| compound | space group | system | method | result |
|---|---|---|---|---|
| α-quartz SiO₂ | - | complex formed by a B atom occupying a Si lattice site and a Zr atom occupying a Si lattice site, charge 0, spin 1/2, about C1 symmetry, nucleus: O with 1 B at 1.49 Å and 1 Si at 1.64 Å, 2.09 Å from the atom with the most spin | PBEsol on HSE06 geometries | Fermi contact hyperfine coupling a_iso of ¹⁷O -19.2 MHz; ¹⁷O anisotropic HFCC A_aniso (A∥ = A_iso + 2A_aniso) -61.5 MHz; eQV_zz/h at the ¹⁷O nucleus 7.44 MHz; N↑ − N↓ in the atom's Voronoi cell 0.380 electrons |
| monoclinic HfO2 | P21/c | Sc on Hf's site next to interstitial Li, charge +1, spin 1/2, about C1 symmetry, nucleus: O with 3 Hf at 2.04 to 2.16 Å, 2.73 Å from the atom with the most spin | HSE | Fermi contact hyperfine coupling a_iso of ¹⁷O -10.2 MHz; ¹⁷O anisotropic HFCC A_aniso (A∥ = A_iso + 2A_aniso) -10.4 MHz; N↑ − N↓ in the atom's Voronoi cell 0.059 electrons; PAW-sphere s spin population of the atom 0.002 electrons; site-projected net spin of p character (PAW sphere) 0.053 electrons |